Calculated properties

stibnite antimony trisulfide (Pnma, orthorhombic), gold in an interstitial position; r2SCAN+rVV10; Au–S nearest-neighbour bond length for charge +3: 2.32 Å; Au–S nearest-neighbour bond length for charge +1: 2.29 Å; Au–S nearest-neighbour bond length for charge -1: 2.54 Å
1T-HfS2 (P-3m1), Au on Hf's site; DFT-HSE06 (remark: this charge state isn't settled); Au–S nearest-neighbour bond length for charge -3: 2.31 Å; distance of the Au atom from the lattice site, charge -3: 1.44 Å